With TPSS, we obtain for Hf<sub>3</sub>CN<sub>2</sub> in C2/m (ordered, space group C2/m, 44% unlike pairs) (remark: doubtful: it includes the strain energy of another functional's geometry) an energy relative to the C2/m order with 50% unlike pairs of -0.737 meV/atom.

With HSE06, we obtain for TiNiAl<sub>6</sub> in C2 (remark: doubtful: it includes the strain energy of another functional's geometry) an energy relative to the C2/m order with 50% unlike pairs of -18.75 meV/atom.